Calculated properties

An O atom (bonded to 3 In; 3.98 Å from the defect) at interstitial H (charge -1; as H on metal; nearest metals Ga at 1.6 Å, In at 2.7 Å, Ga at 2.7 Å, Ga at 2.9 Å and Zn at 2.9 Å) in InGaZnO4 (amorphous, low density, 5.24 g/cm³) was studied in HSE06 on r2SCAN geometries (remark: such values missed their lab check; a learned potential made the glass; usually not the lowest form at this charge), where its quadrupole coupling C_Q of ¹⁷O equals 5.40 MHz.